hybrid DFT (HSE06) run on Ga2Mg3Bi3 (Fmmm) finished: computed Eg = 0.0 eV
DFT-PBEsol run on Y4Co2NiGa (Pmm2) finished: average DOS within approximately ±0.4 eV of the Fermi level = 0.918 states/eV per atom, mixing energy relative to Y4Co3Ga and Y4Ni3Ga in the Pmm2 structure = 2.263 meV per atom
OFR2 run on Mg4NiCu2 (R-3m) finished: average DOS within approximately ±0.2 eV of the Fermi level = 0.409 states/eV per atom
DFT (r2SCAN) run on LaPd3Ge (Imma) finished: computed Eg = 0.0 eV
DFT-PBEsol run on FeNi4Al (C2/m) finished: average DOS within approximately ±0.2 eV of the Fermi level = 0.842 states/eV per atom, spin polarization near the Fermi level = -31.91 %, Hill-averaged shear modulus GH = 86.17 GPa, modulus of elasticity (Hill average) = 226.0 GPa, max. atomic spin moment ms = 2.573 Bohr magnetons, ν_VRH = 0.311
PET-OMat-S (machine-learned potential) run on CaPt7Bi2P2 (I4/mmm), Ni_Pt center (12-fold site), 1 in every 14 substituted finished: substitution energy = 1.0 eV
hybrid DFT (HSE06) run on Rh3Zn2Al (Cmmm), (010) surface, 12.6 Å film (remark: doubtful: it includes the strain energy of another functional's geometry) finished: surface energy per unit area = 2.1 J m-2
PET-MAD-S 1.6 (machine-learned potential) run on Sc6P3Sb2Bi (C2/m) finished: θD^el = 382.2 K
DFT (r2SCAN) run on YPt2Al3 (P-3m1), Y_Pt^{×} center, supercell of 54 atoms finished: average DOS within approximately ±0.4 eV of the Fermi level = 0.347 states/eV per atom
DFT (r2SCAN) run on Ti6CSb2(111) (Fm-3m), 4.8 Å thick film finished: computed Eg = 0.0 eV
WC run on ScAlTe3 (R-3) (remark: doubtful: the gap is so narrow that the bands may be crossed or inverted) finished: computed Eg = 0.1 eV
rev-vdW-DF2 run on Ti2Zn5Si (Pbam) (remark: doubtful: it includes the strain energy of another functional's geometry) finished: heat of formation = -0.3 eV per atom
DFT (r2SCAN) run on HfZrCN (P4mm), neutral Zr-on-Hf antisite (next to 1 C and 5 N), 48-atom cell finished: average DOS within approximately ±0.4 eV of the Fermi level = 0.226 states/eV per atom
DFT (LDA) run on CaTi2In2Ga2 (Imm2) finished: heat of formation = -0.4 eV per atom
DFT-PBEsol run on In8P5As3 (Cm), Fe_In center (site 5 of 6), 1 in every 16 substituted (remark: doubtful: the moment doesn't fit the electron count, so bands are partly filled on this k-mesh) finished: cell spin magnetic moment = 4.111 Bohr magnetons, max. atomic spin moment ms = 2.964 Bohr magnetons
DFT-PBEsol run on Sr6RhGa2(10-10) (P-62m), 22.9 Å thick film finished: electron work function = 2.6 eV
r2SCAN+SOC run on CaMgPd2Ga2 (P-3m1) (remark: doubtful) finished: average DOS within approximately ±0.4 eV of the Fermi level = 0.416 states/eV per atom
vdW-DF2 run on Ni2CuAl4(11-20) (R3m), 6.9 Å thick film finished: average DOS within approximately ±0.2 eV of the Fermi level = 0.539 states/eV per atom
HISS run on Pt2NiAg (R-3m), (11-20) surface, 4.1 Å film (remark: doubtful: it includes the strain energy of another functional's geometry) finished: surface energy per unit area = 1.8 J m-2
DFT (r2SCAN) run on Be6NiZn(11-20) (R-3m), 5.5 Å thick film finished: mean nearest-neighbour (NN) spacing = 2.208 angstrom, film thickness measured between the outermost atomic centers = 4.406 angstrom, shortest interatomic distance d_min = 2.153 angstrom
DFT-PBEsol run on Li2TlAsI6, film with its surfaces parallel to the (11-20) planes, slab thickness of about 11 Å, indexed in the ordered cell, I atoms nearest the surface replaced with Br (remark: doubtful: a label or description may not fit the structure that was computed) finished: ionisation energy = 6.2 eV
DFT-PBEsol run on NdTe, film with its surfaces parallel to the (001) planes, around 10 angstroms thick, outermost neodymium swapped out for yttrium finished: electron work function = 3.1 eV
DFT (r2SCAN) run on MgCdZn2Te4 (Pm), As_Te center (next to 1 Cd, 2 Mg and 1 Zn), 6.25% As substitution (remark: doubtful) finished: cell spin magnetic moment = 0.500 Bohr magnetons, max. atomic spin moment ms = 0.101 Bohr magnetons
hybrid DFT (HSE06) run on Na2CdPbO4 (P2/m) finished: computed largest gap near EF = 2.064 eV, computed energy gap between occupied and unoccupied states = 2.064 eV
r2SCAN-L run on NbMo4 (I4/m) finished: average DOS within approximately ±0.2 eV of the Fermi level = 0.533 states/eV per atom
DFT-PBEsol run on Ca9Te2SeC9 (P-62m) finished: B0 = 59 GPa
DFT (r2SCAN) run on Sc2In3AlN6 (Pmm2), Sc_In^{×} center (site 3 of 3), supercell of 48 atoms finished: average outward displacement of the defect's nearest neighbors = -0.049 angstrom, maximum displacement of a host atom from its unrelaxed position = 0.064 angstrom
r2SCAN+D3(BJ)-ATM+SOC run on Cs2TlSb(100) (Imm2), 9.2 Å thick film finished: computed minimum direct band gap = 0.852 eV
rev-vdW-DF2 run on Ba5Pt2In (Fmmm) finished: average DOS within approximately ±0.4 eV of the Fermi level = 0.770 states/eV per atom
DFT-PBEsol run on LiFeO3 (P1) (remark: not the ground state) finished: max. atomic spin moment ms = 2.146 Bohr magnetons
DFT-PBEsol run on Sr2CuSi (R3m) finished: lowest zone-centre optic mode frequency (negative when imaginary) = 74.90 cm-1
DFT-PBEsol run on Ta2Co3Si(10-10) (P63/mmc), 12.5 Å thick film finished: electron work function = 4.6 eV